First-principles data

[one-shot HSE06 on r2SCAN+rVV10 orbitals and geometries] isolated slab with 8 metal-atom layers built from bulk P42/nmc ZrO₂ in the (112) orientation, indexed in a 3.6 × 3.6 × 5.2 Å basis, double-sided H₂O adsorption, 3 per side per 37 Å² cell (remark: not checked against measurements; it may have no barrier to the lower form; some molecules are loosely bound and turn easily; sensitive to the arrangement of H; only metastable; the k-mesh can miss a band edge): ionisation energy (mean of both faces) = 8.02 eV, electron affinity (mean of both faces) = 1.98 eV, calculated band gap (counting any surface states) = 6.03 eV
[one-shot HSE06 on r2SCAN+rVV10 orbitals and geometries] substrate-free HfO₂ film 12 cation layers thick, cut parallel to the (-101) plane of the monoclinic P21/c crystal, bare surfaces (remark: this method missed its lab check; the k-mesh can miss a band edge): ionisation energy (from the bulk band edge, mean of both faces) = 7.73 eV